the Σ3 (111)[1-10] symmetric tilt grain boundary in fcc Cu, pulled along its normal at 0 K with the lateral lattice held, 12-site bicrystal 2.5 Å across at its narrowest with boundaries 12 Å apart, 450 eV cutoff, strain counted from the clean bicrystal's length; r2SCAN (remark: not fully relaxed); largest void radius at 21% strain (measured to the nearest nucleus): 2.4 angstrom; largest lateral slip between neighbouring atoms (at 21% strain): 0.3 Å